Mn5Co6Al in Cmmm, (001) facet / r²SCAN / γ_surf: 2.30 J/m^2
RaSbO2Cl in Cmcm, (021) facet / r²SCAN+rVV10 / γ_surf: 0.65 J/m^2
ordered MoTe0.5S1.5 in P3m1, start: r²SCAN / G₀W₀@r²SCAN / minimum direct band gap Eg (G0W0 on r2SCAN): 1.09 eV / difference between the direct and fundamental band gaps (G0W0 from r2SCAN): 0.51 eV
CuAlGeS4 in I-4 / r²SCAN / formation energy per atom: -0.73 eV/atom